First-principles data

compound, symmetry, functional, result
SrHSCl, No. 186, PBEsol, mean electronic relative permittivity 2.912; long-wavelength refractive index (mean over directions) 1.706; birefringence (extraordinary less ordinary index) -0.104; lowest optical phonon at the zone centre (negative if imaginary) 11.90 cm⁻¹
Sc3K3Te5Se, No. 8, TM, volume 30.7 Å³/atom